Within r2SCAN meta-GGA, InNb₆Te₈ in P6̄, no. 174 is found to have a width of hyperbolic range of 0.32 eV and a mean interband ε2 from 800 to 2500 nm of 9.4.